First-principles data

The point defect Zr_Ti in orthorhombic TiSi2 in #70 (a < b < c) was studied in DFT-r2SCAN (remark: not checked against measurements), where its formation energy relative to that of Zr's most stable site (extreme Ti-rich limit, where a native defect costs no energy) equals 0.00 eV, its formation energy relative to that of Zr's most stable site (extreme Si-rich limit, where a native defect costs no energy) equals 0.00 eV and its formation energy relative to that of Zr's most stable site (chemical potentials midway between their two extremes) equals 0.00 eV.

h-BN-like bulk GaN (layers kept flat) with 16.7 cat.% Sc overall and alternating Sc-containing and Sc-free basal planes (relaxed lattice, Ga40Sc8N48 simulation cell) was studied in DFT-PBEsol (remark: the same calculation in HSE06 missed its lab check), where its theoretical band gap (counting any defect levels) equals 1.2 eV.

IrCl* dissociation to Ir* and Cl* on Ir(111) at a preadsorbed O coverage of 9.7 nm⁻² (A = 1.03 nm²) was studied in harmonic transition-state theory on rev-vdW-DF2 (remark: this method missed its lab check on clean surfaces' barriers; the layer rearranges into a higher form than its reference, and a lower one may exist; the barrier may be too high, as the path starts above the reactants' lowest state; the saddle has no imaginary mode on a rigid slab; the search may have missed a lower arrangement of the layer), where its log10 of the forward rate constant in s⁻¹ (200 °C) equals -10.7, its log10 of the forward rate constant in s⁻¹ (300 °C) equals -6.7, its log10 of the forward rate constant in s⁻¹ (400 °C) equals -3.9 and its log10 of the backward rate constant in s⁻¹ (300 °C, per site at unit coverages) equals -1.2.

Within RPBE on rescaled r²SCAN geometries, a free-standing (110) nanofilm (thickness 1.4 nm) of cubic Ta in #229 (thickness of 6 atomic planes) (remark: this method missed its lab check on elements' work functions) is found to have a work function of 4.58 eV.